DFT results

hydroxyl-covered (0001) face of alpha-Al$_2$O$_3$ bearing 15.3 bridged OH groups per square nanometre, F atom (bonded to Al; one of 3 alike) of intact adsorbed AlF3, adsorbed at a surface density of 0.73 × 10¹⁴ per cm²; r2SCAN ΔSCF on r2SCAN+rVV10 geometries (remark: its lab check passed, but had no case like this); F 1s XPS peak position on a binding-energy scale zeroed at the adsorbate-free surface's vacuum level and calibrated with one measured line: 690.00 eV
amorphous HfO$_2$ with a surface OH density of 6.7 nm⁻², F atom (bonded to C, and to Hf of the surface) of intact adsorbed hexafluoroacetylacetone (enol), adsorbed at a surface density of 0.84 × 10¹⁴ per cm²; r2SCAN ΔSCF on r2SCAN+rVV10 geometries (remark: its lab check passed, but had no case like this; one small patch, and a learned potential made the glass; at best metastable, as a reacted form is lower; a bond of the surface opens); F 1s XPS peak position on a binding-energy scale zeroed at the adsorbate-free surface's vacuum level and calibrated with one measured line: 693.21 eV
F-covered α-cristobalite SiO$_2$(101) (F coverage = 4.9 nm⁻²), surface F atom (bonded to Si; 0.5 Å below the surface's top heavy atom; one of 4 alike); PBEsol ΔSCF on r2SCAN+rVV10 geometries (remark: its lab check passed, but had no case like this); F 1s core-electron binding energy (CEBE) relative to vacuum after calibration to a single measured line: 693.27 eV
clean Ru(0001) surface, F atom (bonded to 3 Ru of the surface) of adsorbed atomic F, adsorbed at a surface density of 0.99 × 10¹⁴ per cm²; RPBE ΔSCF on r2SCAN+rVV10 geometries (remark: its lab check passed, but had no case like this); F 1s core-level binding energy relative to E$_F$ (calibrated against one experimental peak): 683.18 eV
Si(111), with one H on each top Si atom, F atom (in C5H3F6O2; bonded to C; one of 6 alike) of reacted hexafluoroacetylacetone (enol) (turned into C5H3F6O2 (with H from the slab, on Si)), coverage 0.87 per nm²; HSE06 ΔSCF on r2SCAN+rVV10 geometries (remark: its lab check passed, but had no case like this; other products may be lower); F 1s XPS peak position on a binding-energy scale zeroed at the adsorbate-free surface's vacuum level and calibrated with one measured line: 692.80 eV